r2SCAN+rVV10//rev-vdW-DF2 gives W(110): AlH3(N(CH3)3)* -> AlH2(N(CH3)3)* + H* (remark: this method puts whole depositions too far uphill) a reaction energy for separately adsorbed reactants and products of -0.17 eV.

ωB97M-V//ωB97X-D3(BJ) gives the loss of CF3 from Sb(CF3)Cl2 to give SbCl2 in the gas phase (remark: not checked against measurements) a bond dissociation energy at 0 K of 2.31 eV.

B2GP-PLYP-D3(BJ)//ωB97X-D3(BJ) gives the gas-phase dissociative ionization e⁻ + SiCl(SH) → SiCl + SH⁺ + 2 e⁻ (remark: not checked against measurements) a thermochemical onset at 0 K of 13.89 eV.

r2SCAN+rVV10 gives a vacuum-separated ZrO2 (011) slab containing 8 cation planes and constructed from the non-centrosymmetric orthorhombic structure (space group Pca2_1) (polar c axis, 38 Å² surface cell with 4 H2O adsorbed per face and 1 H⁺ moved from the P+ face to the P− face) (remark: not checked against measurements) a surface stress along the 5.27 Å cell edge (tensile positive) of -1.23 N/m, a surface stress f⊥ (perpendicular to the 5.27 Å cell edge, positive for tension) of 0.65 N/m and a surface shear stress magnitude along the 5.27 Å cell vector of 0.11 N/m.